At the r2SCAN+D4 level, Li substituting for Zn (site 3 of 5) in CdZn5S3Se3 (Cm) (1 in 15) shows a ΔE_sub of 0.38 eV.